DFT results

compound & system & theory & remark & ¹¹⁵In nuclear quadrupole coupling constant (C_Q) [MHz] \\
\hline
a-InGaZnO4 (low density, 5.24 g/cc) & In atom (bonded to 5 O; 2.75 Å from the defect) at interstitial H (charge +1; as a hydroxyl; nearest metals Zn at 2.5 Å, Zn at 2.6 Å, Zn at 2.6 Å, In at 2.7 Å and In at 3.2 Å) & LAK on r²SCAN geometries & such values missed their lab check, which had only other elements; a learned potential made the glass; includes a lasting rearrangement of the glass & 236 \\